crystal & space group & method & energy of mixing from Mg2HgZnSe4 and Mg2CdZnSe4 in the R3m structure [meV/atom] \\
\hline
ordered Mg0.5Cd0.125Hg0.125Zn0.25Se & Pm & DFT-HSE06 & 0.048 \\